Computed values

* Au1 Ga1 Te2 (space group No. 122): BEEF-vdW formation energy -0.22 eV per atom
* Ga1 O4 Zn3 (space group No. 121): r2SCAN+rVV10 (remark: doubtful: it includes the strain energy of another functional's geometry) formation energy -1.63 eV per atom
* Ag1 Pd1 (space group No. 227): PBEsol+SOC (remark: doubtful: it includes the strain energy of another functional's geometry) formation energy -0.05 eV per atom
* As1 Bi3 Sn2 Zn2 (space group No. 5): LAK (remark: doubtful: it includes the strain energy of another functional's geometry) formation energy -0.02 eV per atom
* Al1 Mg1 Sn2 Y1 (space group No. 156): HSE06 hybrid DFT formation energy -0.39 eV per atom
* Al1 Cu1 Pt2 (space group No. 47): DFT (PBEsol) formation energy -0.70 eV per atom
* Rh1 Ru1 Sc1 Zr1 (space group No. 216): mBEEF formation energy -0.90 eV per atom
* Cu1 Hg1 Na1 S1 Se3 Si1 (space group No. 1): MS2 (remark: doubtful: it includes the strain energy of another functional's geometry) formation energy -0.47 eV per atom
* S2 Se4 Sn1 Zr2 (space group No. 156): r2SCAN meta-GGA (remark: doubtful: it includes the strain energy of another functional's geometry) formation energy -1.25 eV per atom
* Cl4 Pb1 Sr1 (space group No. 123): MS1 formation energy -1.89 eV per atom
* Ba2ZrTaO6 (space group P4/mmm): r2SCAN+D3(BJ) formation energy -3.41 eV per atom
* SrCaCdAsSb (space group Cmc21): SevenNet-0+D3(BJ) (machine-learned potential) formation energy -0.92 eV per atom